DFT results

L12 Fe3Ga, -1% biaxial strain in the (001) plane by GGA-PBEsol => lowest optical phonon frequency at Γ (imaginary shown as negative) 189.8 1/cm
trigonal CsRbAg2Te2 (P-3m1), on the lattice of CsKAg2Te2 by DD-r2SCANH => computed band gap E_g 1.47 eV
monoclinic PtMnTe4 (P2/m) by r2SCAN+rVV10+SOC (remark: not the ground state) => DOS within ~0.2 eV of E_F 0.371 states/eV per atom, maximum local spin moment 3.781 Bohr magnetons, magnitude of the largest atomic orbital magnetic moment 0.028 Bohr magnetons
rhombohedral BaLa2Ru (R3m) by r²SCAN => enthalpy of formation -0.17 eV atom⁻¹